Simulation summary

monoclinic ordered Hg0.25Zn0.75Te (space group No. 8), (010) facet, 4.4 Å film by GGA-PBEsol => valence band maximum below the vacuum level 5.28 eV
cubic KNa2Sb (space group No. 225), (110) facet, 8.2 Å film by HSE06 => valence band maximum below the vacuum level 3.52 eV
ordered Mg0.25Cd0.5Hg0.25Te, (11-20) thin film, about 9 Å thick by LDA => valence band maximum below the vacuum level 5.46 eV
SrWO4, (010) film, about 12 Å thick (on the ordered crystal's own axes), with Se for the outermost O by TASK => valence band maximum below the vacuum level 5.99 eV
AlB2P2As (space group I-4m2), (100) surface, 3.4 Å film by PBEsol+D3(BJ) => valence band maximum below the vacuum level 4.98 eV
hexagonal ordered Sn0.5Ge0.5 (space group No. 186), (10-10) facet, 7.5 Å film, hydrogen-capped by r²SCAN => valence band maximum below the vacuum level 4.70 eV
Sb2SeTe2, neutral Te antisite on the Se site in a sheet, 20-atom cell by GGA-PBEsol (remark: doubtful) => valence band maximum below the vacuum level 5.10 eV
monoclinic InTaO4, (001) facet, 7.8 Å film by LDA => valence band maximum below the vacuum level 6.93 eV
trigonal In2AlNAs2 (space group No. 156), (11-20) facet, 3.9 Å film by r²SCAN => valence band maximum below the vacuum level 5.60 eV
LiC2HO2 (space group P-1), (110) surface, 8.9 Å film by mTASK => valence band maximum below the vacuum level 6.69 eV
tetragonal ordered PbS0.8Se0.2 (space group No. 87), (100) facet, 9.4 Å film by r²SCAN => valence band maximum below the vacuum level 4.71 eV
orthorhombic ordered GeSe0.5Te0.5 (space group No. 26), free-standing 2D crystal, 3 layers by LDA (remark: doubtful: the cells may differ in a second way, such as a distortion that only some of them made, so their differences needn't come from the stated change) => valence band maximum below the vacuum level 4.59 eV
rhombohedral Zn2In2O5 (space group No. 160), (11-20) facet, 3.4 Å film by HSE06 => valence band maximum below the vacuum level 6.64 eV
hexagonal SnBr2 (space group No. 176), (10-11) facet, 8.1 Å film by GGA-PBEsol => valence band maximum below the vacuum level 6.03 eV
rhombohedral ZnNbF6 (space group No. 148), (11-20) facet, 10.5 Å film by GGA-PBEsol => valence band maximum below the vacuum level 4.19 eV
monoclinic Ga6Te3SeS2 (space group No. 8), free-standing 2D crystal, 2 layers by HSE12s (remark: doubtful) => valence band maximum below the vacuum level 5.52 eV
orthorhombic LiInS2 (space group No. 33), (100) facet, 10.3 Å film by GGA-PBEsol => valence band maximum below the vacuum level 6.00 eV
V2O5 (space group P21/c), sheet, 1 layer by N12 => valence band maximum below the vacuum level 8.79 eV
orthorhombic K2PdS2 (space group No. 71), (100) facet, 7.2 Å film by r²SCAN => valence band maximum below the vacuum level 3.06 eV
cubic Cs2KRhCl6 (space group No. 225), (110) facet, 7.4 Å film by LDA => valence band maximum below the vacuum level 5.37 eV
In2Al3N5 (space group C2), (100) surface, 10.9 Å film by r²SCAN => valence band maximum below the vacuum level 4.09 eV
Mg2HgZn2Se5 (space group I-4m2), (100) surface, 8.3 Å film by PBEsol+D3 => valence band maximum below the vacuum level 5.51 eV
Ba2HfSe4 (space group I4/mmm), (100) surface, 5.1 Å film by HISS => valence band maximum below the vacuum level 5.49 eV
monoclinic Hf3Pt2Se10 (space group No. 12), free-standing 2D crystal, 1 layer by rVV10 => valence band maximum below the vacuum level 5.47 eV